At the GGA-PBEsol level, ordered HgGe0.5Si0.5As2(103) [No. 82] shows a specific surface energy of 0.5 J/m2. According to r²SCAN, AgIn5Te8(001) [No. 111] has a specific surface energy of 0.2 J/m2.